Computed values

Sc3Zr2Mo4C9 (R-3m) was studied in DFT (r2SCAN), where its bulk modulus B0 equals 258 GPa. Within r2SCAN+D4, BiAsO3 (P21/c) is found to have a static relative permittivity of 17.9. Within r2SCAN, from the Fermi surface, 1T-silicon ditelluride (P-3m1) is found to have a ⟨ωp⟩ (r2SCAN) of 3.54 eV. K₂NaP (R3m) was studied in DFT (r2SCAN), where its shear modulus equals 10 GPa and its Young's modulus E equals 23 GPa. Within hybrid DFT (HSE06), Cu₂OF₂ (Fddd) is found to have a formation energy from the elements of -1.39 eV/atom. Within hybrid DFT (HSE06), Cu3TaTe2Se2 (F-43m) is found to have a volume per atom of 25.6 Å³ per atom. Sr3NiO4 (Pmmm) was studied in r2SCAN+rVV10, where its D_calc equals 5.45 g/cm³ and its cohesive energy equals 5.37 eV/atom. Zn₂Ge₅N₈ (Pmn2₁) was studied in DFT (r2SCAN), where its D_calc equals 5.75 g/cm³, its energy relative to the most stable decomposition products equals 74 meV/atom and its cohesive energy equals 4.23 eV/atom.